First-principles data

reaction Ru(Me-amd)(CO)2* → Ru(Me-amd)(CO)* + CO* on Ru(10-11), Me-amd: N,N'-dimethylacetamidinate
functional: r²SCAN+rVV10//rev-vdW-DF2
remark: this method puts whole depositions too far uphill; close to its periodic image, so may depend on the cell's size
ΔrE for separately adsorbed species: -0.36 eV

amorphous Si3N4 with 4.3 NH2 and 4.3 NH per nm², reaction N-H* + HfCp(OMe)3 → N-Hf(OMe)3* + CpH (HfCp(OMe)3 = (cyclopentadienyl)trimethoxohafnium), 1.16 nm² cell
functional: r²SCAN+rVV10
remark: not checked against measurements; its edge-sharing tetrahedra may be unusually reactive; one patch of a glass that a learned potential made; the slab has a lower form
E(adsorbed products) − E(separated reactants): -0.95 eV
energy of the separated products relative to the separated reactants: -0.33 eV
E_des of the gaseous product: 0.62 eV

CH₃CH₂CH₂CH₂* → CH₃CH₂CH₂CH* + H* on Al/Rh-terminated RhAl(110)
functional: r²SCAN+rVV10//rev-vdW-DF2
remark: not checked against measurements
ΔrE for separately adsorbed species: 0.16 eV

amorphous Al₂O₃ with 7.2 OH/nm², reaction C6H6O3P* + H* → C6H6 + HO3P* at a full inhibitor layer of phenylphosphonic acid (bound by PhPO3H2 + OH* → PC6H6O3* + H2O; 3.6 per nm²), lateral cell area: 1.11 nm²
functional: r²SCAN+rVV10
remark: this method missed its lab check on layers' densities and losses; one patch of a glass that a learned potential made; the slab has a lower form
energy of reaction to the adsorbed products: -0.32 eV
ΔE_rxn (separated products): 0.21 eV
E_des of the gaseous product: 0.54 eV

bare TiN(100), reaction RuCp2 → C10H9Ru* + H* (by C-H scission, with the H going to the surface's N; RuCp2 = bis(cyclopentadienyl)ruthenium) at a full inhibitor layer of butanethiol (bound by BuSH → C4H9S* + ½ H2; 5.6 per nm²), less one molecule per cell,, 1.78 nm² cell
functional: rev-vdW-DF2//r²SCAN+rVV10
remark: not checked against measurements; other bonds change too; the reference layer relaxed to a lower form
E(adsorbed products) − E(separated reactants): 2.70 eV

reaction HCN* → CH* + N* on Si-terminated ZrSi2(021) (axes c < a < b)
functional: rev-vdW-DF2
remark: not checked against measurements
ΔrE for separately adsorbed species: -1.09 eV

a-Si₂N₂O with NH₂, OH and NH surface densities of 1.7, 3.4 and 3.4 nm⁻², reaction N-H* + Hf(NEtMe)4 → N-Hf(NEtMe)3* + HNEtMe (Hf(NEtMe)4 = tetrakis(ethylmethylamido)hafnium), lateral cell area: 1.18 nm²
functional: rev-vdW-DF2//r²SCAN+rVV10
remark: not checked against measurements; its edge-sharing tetrahedra may be unusually reactive; one patch of a glass that a learned potential made; the slab has a lower form
energy of the separated products relative to the separated reactants: -0.83 eV
net reaction energy with reactants and products at infinite separation and the surface annealed: -1.04 eV

loss of one H atom from adsorbed CH₃CHCH₂ to the Co(0001) surface, leaving CH₃CCH₂* and H*
functional: rev-vdW-DF2
remark: not checked against measurements
ΔrE for separately adsorbed species: 0.07 eV

the reaction W(OH)F4* → WOF4* + H* on Si-terminated tetragonal WSi2(112)
functional: optB88-vdW//rev-vdW-DF2
remark: this method puts whole depositions too far uphill
ΔrE for separately adsorbed species: 0.12 eV

CH₃CH₂OH* → CH₃CH₂O* + H* on Ir(111) precovered with 11.6 F/nm², simulation cell of 1.03 nm² in the surface plane
functional: RPBE//rev-vdW-DF2
remark: not checked against measurements
ΔrE for separately adsorbed species: 0.62 eV

Re(0001) with 1.0×10¹⁴ O/cm² on its terrace, etch step *ReO + *O → ReO2(g) (the Re is an adatom, and takes O from the terrace), lateral cell area of 1.05 nm²
functional: r²SCAN+rVV10
remark: not checked against measurements; the open-shell product is less sure
E_rxn to the isolated products: 5.83 eV
desorption energy of the volatile product: 5.47 eV
desorption energy of the gaseous product relative to its most stable adsorbed state found: 5.98 eV

surface reaction CH₂CO(a) → CH₂(a) + CO(a) over Ni-terminated Ni₂Si(100) (δ phase, axes b < a < c)
functional: RPBE//rev-vdW-DF2
remark: not checked against measurements
ΔrE for separately adsorbed species: -0.68 eV

amorphous SiBCN containing 8 atomic percent hydrogen (modeled as Si₂₈B₂₄N₅₄C₈H₁₀), reaction Si-N + NH3 → Si-NH2 + H-N of one molecule with one Si-N bond, bond selected as typical, Si–N distance 1.75 Å, first shell of 4 N for the attacked Si and 3 Si for the leaving N, Si–N–Si angles involving the bond 99°, 125°
functional: r²SCAN+rVV10
remark: this method missed its lab check on reaction energies; the glass is a bond-switching model; this glass's gap and easiest reactions may be those of defects; the attacked bond doesn't fully break; the search may have missed a lower form
product-state energy with the free molecule plus empty glass as the zero of energy (negative = more stable): 3.74 eV

CH₂C* → CHC* + H* on Rh(111) precovered with 6.0 CO/nm², simulation cell of 1.01 nm² in the surface plane
functional: rev-vdW-DF2
remark: not checked against measurements
ΔrE for separately adsorbed species: 0.59 eV

Cu(CH₃C(O)CHC(CH₂)O)* → Cu* + CH₃C(O)CHC(CH₂)O* over the Al-terminated θ-CuAl₂ (001) surface
functional: RPBE//rev-vdW-DF2
remark: this method puts whole depositions too far uphill; the surface itself rearranges
ΔrE for separately adsorbed species: -0.48 eV

W(110) with 3.5×10¹⁴ Br/cm² on its terrace, etch step *WBr + *Br → WBr2(g) (the W is an adatom, and takes Br from the terrace), lateral cell area of 1.13 nm²
functional: rev-vdW-DF2//r²SCAN+rVV10
remark: not checked against measurements; its electronic state is in doubt
ΔE_rxn (to adsorbed products): -0.15 eV